{"formula": "La4FeSb2S10", "sg": "Pbcm", "xc": "r2SCAN+D4", "spin moment of Fe [μB]": 3.18}
{"formula": "orthorhombic LaFeO3", "sg": "Pnma", "xc": "revPBE", "spin moment of Fe [μB]": 3.61, "measured": "ordered moment = 4.6 μB (for Fe)"}
{"formula": "FeGe(OH)6", "sg": "P1", "xc": "DFT-LDA", "spin moment of Fe [μB]": 3.35}
{"formula": "PbFeO(BO3)", "sg": "Pnma", "xc": "RPBE", "spin moment of Fe [μB]": 3.61}
{"formula": "La4FeSb2Se10", "sg": "Pbcm", "xc": "r2SCAN+D4", "spin moment of Fe [μB]": 3.24}
{"formula": "dysprosium ferrite (DyFeO3)", "sg": "Pnma", "xc": "B3LYP", "remark": "4f moments left out", "spin moment of Fe [μB]": 3.92}
{"formula": "bcc elemental iron", "xc": "vdW-DF2", "spin moment of Fe [μB]": 2.25, "measured": "ordered moment = 2.2 μB (bcc, for Fe, 0 K, neutron diffraction)"}
{"formula": "θ-Fe4Al13", "sg": "C2/m", "xc": "HSE06 hybrid DFT", "spin moment of Fe [μB]": 2.35}